r2SCAN meta-GGA predicts that AlZr4Ge (space group I422) has a mean Bader basin volume (Zr) of 19.4 Å³, a mean Bader basin volume (Al) of 20.1 Å³ and a mean Bader basin volume (Ge) of 25.2 Å³.

r2SCAN meta-GGA gives CoRuAs4 (space group P2/m) a mean Bader basin volume (Co) of 11.0 Å³, a mean Bader basin volume (Ru) of 15.5 Å³ and a mean Bader basin volume (As) of 17.5 Å³.

r2SCAN+rVV10 gives C6H4CdN4S2 (space group P21/m) a mean Bader basin volume (Cd) of 15.6 Å³, a mean Bader basin volume (C) of 10.2 Å³, a mean Bader basin volume (N) of 17.1 Å³, a mean Bader basin volume (H) of 6.2 Å³ and a mean Bader basin volume (S) of 29.7 Å³.

r2SCAN meta-GGA predicts that TaBaS3 (space group Pnma) has a mean Bader basin volume (Ba) of 25.7 Å³, a mean Bader basin volume (Ta) of 12.4 Å³ and a mean Bader basin volume (S) of 25.5 Å³.

r2SCAN+rVV10 predicts that GaCa4N (space group Cmcm) has a mean Bader basin volume (Ca) of 17.6 Å³, a mean Bader basin volume (Ga) of 61.9 Å³ and a mean Bader basin volume (N) of 20.6 Å³.

r2SCAN meta-GGA gives AlCo2Gd6 (space group Immm) a mean Bader basin volume (Gd) of 24.3 Å³, a mean Bader basin volume (Co) of 24.6 Å³ and a mean Bader basin volume (Al) of 36.7 Å³.

r2SCAN+U predicts that BiCe3O4Cl4 (space group Pmm2) has a mean Bader basin volume (Ce) of 18.1 Å³, a mean Bader basin volume (Bi) of 19.3 Å³, a mean Bader basin volume (O) of 12.5 Å³ and a mean Bader basin volume (Cl) of 26.5 Å³.

r2SCAN meta-GGA predicts that CsCl-type CdLa (space group Pm-3m) has a mean Bader basin volume (La) of 27.2 Å³ and a mean Bader basin volume (Cd) of 33.5 Å³.

r2SCAN meta-GGA gives Au4AgCa (space group F-43m) a mean Bader basin volume (Ca) of 13.4 Å³, a mean Bader basin volume (Ag) of 21.1 Å³ and a mean Bader basin volume (Au) of 21.1 Å³.

r2SCAN meta-GGA gives Ni3Zn2Ga2 (space group R-3m) a mean Bader basin volume (Ni) of 12.5 Å³, a mean Bader basin volume (Zn) of 13.4 Å³ and a mean Bader basin volume (Ga) of 12.7 Å³.

r2SCAN+U gives MoHg2F5 (space group C2/m) a mean Bader basin volume (Hg) of 28.9 Å³, a mean Bader basin volume (Mo) of 10.9 Å³ and a mean Bader basin volume (F) of 15.8 Å³.

r2SCAN meta-GGA predicts that LiAlSe2 (space group Pna21) has a mean Bader basin volume (Li) of 3.9 Å³, a mean Bader basin volume (Al) of 6.2 Å³ and a mean Bader basin volume (Se) of 41.5 Å³.

r2SCAN+U predicts that TiMnBi2O6 (space group Pm) has a mean Bader basin volume (Bi) of 20.2 Å³, a mean Bader basin volume (Mn) of 11.0 Å³, a mean Bader basin volume (Ti) of 7.6 Å³ and a mean Bader basin volume (O) of 14.3 Å³.

r2SCAN+U+rVV10 predicts that MnNiRb2Cl6 (space group R-3m) has a mean Bader basin volume (Rb) of 27.1 Å³, a mean Bader basin volume (Ni) of 10.0 Å³, a mean Bader basin volume (Mn) of 10.7 Å³ and a mean Bader basin volume (Cl) of 28.4 Å³.

r2SCAN meta-GGA predicts that Au5Ta (space group P4/mmm) has a mean Bader basin volume (Ta) of 14.0 Å³ and a mean Bader basin volume (Au) of 18.2 Å³.

r2SCAN meta-GGA gives Al3Be2NiHf3 (space group P-62m) a mean Bader basin volume (Hf) of 15.5 Å³, a mean Bader basin volume (Ni) of 23.6 Å³, a mean Bader basin volume (Be) of 9.8 Å³ and a mean Bader basin volume (Al) of 15.4 Å³.

r2SCAN meta-GGA predicts that Ti2CoSe4 (space group C2/m) has a mean Bader basin volume (Co) of 11.5 Å³, a mean Bader basin volume (Ti) of 9.9 Å³ and a mean Bader basin volume (Se) of 25.4 Å³.

r2SCAN meta-GGA predicts that Ga2Zn2ScLa (space group P-3m1) has a mean Bader basin volume (La) of 24.7 Å³, a mean Bader basin volume (Sc) of 11.8 Å³, a mean Bader basin volume (Zn) of 19.1 Å³ and a mean Bader basin volume (Ga) of 23.2 Å³.

r2SCAN+rVV10 predicts that InZnPbBr5 (space group C2/c) has a mean Bader basin volume (Pb) of 25.5 Å³, a mean Bader basin volume (Zn) of 13.9 Å³, a mean Bader basin volume (In) of 33.6 Å³ and a mean Bader basin volume (Br) of 40.0 Å³.

r2SCAN meta-GGA gives In3ZnSr3 (space group C2/m) a mean Bader basin volume (Sr) of 22.9 Å³, a mean Bader basin volume (Zn) of 26.6 Å³ and a mean Bader basin volume (In) of 43.1 Å³.

r2SCAN+U gives CoMgP2O7 (space group P-1) a mean Bader basin volume (Mg) of 5.1 Å³, a mean Bader basin volume (Co) of 10.5 Å³, a mean Bader basin volume (P) of 2.7 Å³ and a mean Bader basin volume (O) of 14.6 Å³.

r2SCAN+rVV10 gives C8H7I2NS2 (space group Pna21) a mean Bader basin volume (C) of 10.8 Å³, a mean Bader basin volume (H) of 6.8 Å³, a mean Bader basin volume (N) of 11.1 Å³, a mean Bader basin volume (S) of 26.7 Å³ and a mean Bader basin volume (I) of 45.4 Å³.

r2SCAN meta-GGA predicts that In3AgZr12 (space group P4/mmm) has a mean Bader basin volume (Zr) of 20.0 Å³, a mean Bader basin volume (Ag) of 26.8 Å³ and a mean Bader basin volume (In) of 28.5 Å³.

r2SCAN meta-GGA gives GaCo4Hf (space group F-43m) a mean Bader basin volume (Hf) of 13.0 Å³, a mean Bader basin volume (Co) of 12.5 Å³ and a mean Bader basin volume (Ga) of 14.5 Å³.